First-principles data

We ran r2SCAN on KNdO2 [R-3m] and found that its minimum site-exchange energy of two unlike atoms is 2.04 eV.